DFT results

| Formula | Case | Theory | Remark | Computed centroid of the Sb s-derived gap state above the VBM [eV] | Computed bottom of the Sb s level in the gap, above the valence band edge [eV] | Computed Sb s in-gap band maximum above the valence-band maximum [eV] | Percentage occupation of the Sb s level in the gap [%] | Sb-atom weight of the Sb s gap level [%] |
|---|---|---|---|---|---|---|---|---|
| Zn2SnO4 (P4122) with Sb/(Sb+Zn) = 3.12% (7.7×10²⁰ cm⁻³) | neutral impurity under periodic boundary conditions, site surrounded by 4 O, site-symmetry group 2, cell held at the undoped r2SCAN lattice, without spin-orbit coupling | LAK on r2SCAN geometries | not checked against measurements | 1.03 | 0.80 | 1.09 | 100 | 29 |